Crystal & Symmetry & System & Theory & Remark & e²qQ/h (⁹¹Zr) [MHz] \\
\hline
monoclinic zirconium oxide & P21/c, #14 & V_O–N_O, charge 0, spin 1/2, on the O site with 4 Zr at a mean 2.21 Å and the O site with 3 Zr at a mean 2.09 Å, about C1 symmetry, nucleus: Zr with 6 O at 2.08 to 2.28 Å and 1 N at 2.21 Å, 6.23 Å from the atom with the most spin & PBEsol on HSE06 geometries & not checked against measurements & -28.2 \\
ordered Hf0.5Zr0.5O2 & Pc, #7 & V_O–V_Hf, polar orthorhombic phase, Hf and Zr in alternate (001) planes, charge -3, spin 1/2, on the O site with 2 Hf and 1 Zr at a mean 2.11 Å, about C1 symmetry, nucleus: Zr with 6 O at 2.02 to 2.28 Å, with the most spin & PBEsol on HSE06 geometries & not checked against measurements & -59.6 \\